Computed values

TiSiC2 (P3m1) by PBE → cell parameter a 3.201 Å, c 10.65 Å, theoretical density 3.513 g cm⁻³, mean NN distance 1.947 Å, shortest nearest-neighbor distance 1.899 Å
Ti4Co4SbAs3 (P-43m), Nb at the Ti position (site 1 of 2), 1 of 8 replaced by PBE → energy of substitution 1.4 eV